DFT results

Si: silicon with 3 O and 1 Si added, structure 60aca4
functional: PBEsol
relative energy (starting structure = 0): 0.01 eV